Task: estimate the DFT-LDA result for NbPtCu₃Ni (R3m) (remark: doubtful: it includes the strain energy of another functional's geometry).
Answer: energy of mixing ΔE_mix (reference states: NbPtCu₄ and NbPtNi₄, both in space group F4̄3m) -1.125 meV/atom